DFT results

Calculations on YAu deposited on AlP(001) with r2SCAN with HSE06 band edges (remark: this method failed its lab check) yield a Schottky barrier to the conduction band of 0.21 eV and a Schottky barrier to the valence band of 2.05 eV. Calculations on a film of Bi(0001) on Fe2P-structured Pd2Si(0001) with r2SCAN+rVV10 yield an ideal work of separation (W_sep) of 1.14 J m-2, an angle of contact of 0 degrees and an interface distance d_int of 2.37 Å. With r2SCAN+rVV10 with HSE06 band edges, we obtain for I4mm BaSrTi2O6(110) [perovskite (100)] on I4/mmm K2MgH4(001) a valence band offset Ev(film) − Ev(substrate) of -0.93 eV and a conduction band offset Ec(film) − Ec(substrate) of -2.23 eV. Calculations on LaTaO4(100) [P2_1/c] with a LaOF(100) [P4/nmm] overlayer with r2SCAN+rVV10 yield a separation work of 2.06 J m-2, a shortest interfacial contact distance of 2.35 Å and an interfacial dipole of -1.15 eV. Calculations on InAs(110) [F-43m] with a MoP(10-10) [P-6m2] overlayer with r2SCAN+rVV10 yield a shortest interfacial contact distance of 2.36 Å and an interfacial dipole of 0.92 eV. Calculations on largely disordered Ba on amorphous HfO2 with 2 O/nm² between them with r2SCAN (remark: a learned potential made the glass; this method failed its lab check) yield an effective workfunction Φ_eff of 3.329 eV. With r2SCAN, we obtain for NbS on Si(001) an energy per unit interface area of 0.74 J m-2. With r2SCAN+rVV10, we obtain for Nb5Te4(100) [I4/m] with a NiSb2(010) [Pnnm] overlayer a separation work of 0.96 J m-2, a shortest interfacial contact distance of 2.50 Å and a contact potential difference Φ(film) − Φ(substrate) of 0.82 eV. Calculations on MoP deposited on β-Ga2O3(100) with r2SCAN with HSE06 band edges (remark: this method failed its lab check) yield a Schottky barrier to the conduction band of 1.30 eV and a Schottky barrier to the valence band of 2.88 eV. With r2SCAN+rVV10, we obtain for P63mc InN(10-10) on I-42m Cu2HgGeS4(001) a separation work of 1.15 J m-2, a shortest interfacial contact distance of 1.89 Å and an interfacial dipole of -0.01 eV. Calculations on La2SiO5(10-1) [P2_1/c] with an In(110) [I4/mmm] overlayer with r2SCAN+rVV10 (remark: this method failed a lab check: work of separation) yield a separation work of 0.56 J m-2. With r2SCAN with hybrid band edges, we obtain for amorphous La0.6Y0.4O0.91N0.39/GaN (remark: a learned potential made the glass) a valence-edge offset (barrier for holes) of -0.727 eV. With r2SCAN+rVV10, we obtain for BAs(110) [F-43m] with a MgPdF6(01-12) [R-3] overlayer a separation work of 2.23 J m-2, a shortest interfacial contact distance of 1.33 Å and an interfacial dipole of 2.97 eV. Calculations on Pm-3m YB6(111) on R-3 MgPSe3(0001) with r2SCAN+rVV10 yield a shortest interfacial contact distance of 2.99 Å and an interfacial dipole of 0.36 eV. Calculations on a crystalline RuTa/amorphous Al2O3 stack, interfacial oxygen 2 nm⁻² with r2SCAN with HSE06 band edges (remark: a learned potential made the glass; doubtful) yield a Schottky barrier to the valence band of 4.06 eV. With r2SCAN, we obtain for PdIn deposited on F-terminated diamond(110) an energy per unit interface area of -3.87 J m-2. With r2SCAN+rVV10, we obtain for Pm-3m ScPt3(111) on R3m MoS2(0001) (remark: this method failed a lab check: work of separation) a separation work of 1.21 J m-2. With r2SCAN+rVV10, we obtain for Pnma Ir3Si4(100) on P-3m1 La2O3(01-11) a shortest interfacial contact distance of 1.65 Å and an interfacial dipole of 2.40 eV. With r2SCAN, we obtain for TiTe deposited on AlGaN2(0001) an energy per unit interface area of -1.01 J m-2. Calculations on AlGa3N4(010) [Cm] [wurtzite (11-20)] with a MoN(11-20) [P6_3mc] overlayer with r2SCAN+rVV10 yield a shortest interfacial contact distance of 1.91 Å and an interfacial dipole of 0.35 eV. With r2SCAN+rVV10, we obtain for a film of Ni(001) on HfO2(210) (polar orthorhombic hafnia type) (remark: this method failed a lab check: a work of adhesion's change between two substrates) an ideal work of separation (W_sep) of 1.67 J m-2, an adhesion energy Wad (capped at twice the metal's surface energy) of 1.67 J m-2 and an angle of contact of 115 degrees. With r2SCAN+rVV10, we obtain for ZnWO4(010) [P2/c] with an AgYTe2(100) [P-42_1m] overlayer a separation work of 0.44 J m-2, a shortest interfacial contact distance of 2.29 Å and an interfacial dipole of 1.26 eV. With r2SCAN+rVV10 with HSE06 band edges, we obtain for Au(111) on CuAlO2(01−12) (delafossite structure) a Schottky barrier to the conduction band of 2.04 eV. Calculations on AlN(0001)A [P6_3mc] on top of SnS2(0001) [P-3m1] with r2SCAN+rVV10 with HSE06 band edges yield a valence band offset Ev(film) − Ev(substrate) of -1.56 eV and a conduction band offset Ec(film) − Ec(substrate) of 1.80 eV. With r2SCAN with HSE06 band edges, we obtain for largely disordered CaCu on amorphous HfO2 with 2 O/nm² between them (remark: a learned potential made the glass; doubtful) a Schottky barrier to the valence band of 4.611 eV. Calculations on the La0.5Y0.5ScO3/SrZr0.75Hf0.25O3 heterojunction, coherently strained to (001)-oriented SrZr0.75Hf0.25O3 with a dielectric-dependent hybrid with spin–orbit coupling (remark: this method failed a lab check: barrier for electrons) yield a conduction band offset Ec(second layer) − Ec(first layer) of -0.670 eV. With dielectric-dependent PBE0, we obtain for amorphous Zr0.9Ga0.1O1.95 on 4H-SiC (remark: a learned potential made the glass) a computed band gap of the dielectric of 5.646 eV. With r2SCAN+rVV10 with HSE06 band edges, we obtain for I4/mmm In(001) on P-1 HfZrO4(001) [baddeleyite (001)] (remark: this method failed a lab check: a barrier's change between two metals on one substrate) a Schottky barrier to the conduction band of 1.20 eV and a Schottky barrier to the valence band of 4.17 eV. Calculations on RbSmSe2(10-14) [R-3m] on top of CdTe(110) [F-43m] with r2SCAN+rVV10 with HSE06 band edges (remark: 4f levels left out) yield a valence band offset Ev(film) − Ev(substrate) of -0.21 eV and a conduction band offset Ec(film) − Ec(substrate) of 1.01 eV. Calculations on a film of K(110) on wurtzite-structured GaN(11−20) with r2SCAN+rVV10 yield an interface distance d_int of 2.07 Å. With r2SCAN+rVV10, we obtain for a film of Bi(0001) on MnP-structured NiSi(011) an ideal work of separation (W_sep) of 1.03 J m-2, an angle of contact of 0 degrees and an interface distance d_int of 2.08 Å. Calculations on RhGa deposited on GaN(0001) with r2SCAN yield an energy per unit interface area of 1.91 J m-2.